Q: What does r2SCAN give for diffusion of interstitial boron in TiSi2 [Cmcm] (kick-out of Si by B, highest saddle point for 3D diffusion, B coordinated by 3 Si and 1 Ti, host Si atoms displaced from their lattice sites)?
A: The lower vibrational energy ħω of B perpendicular to the migration path (host atoms fixed) is 52 meV and the higher B vibrational frequency ħω normal to the jump path in a rigid host lattice is 104 meV.

Q: What does r2SCAN give for interstitial boron in NbC [Fm-3m] (energetically preferred site, B with 3 C and 1 Nb neighbors)?
A: The smallest ħω of the three localized B modes in a rigid host lattice is 82 meV, the energy quantum of the second-highest of the three localised boron vibrations with the host held fixed is 82 meV and the highest vibrational mode energy ħω of B (host atoms fixed) is 93 meV.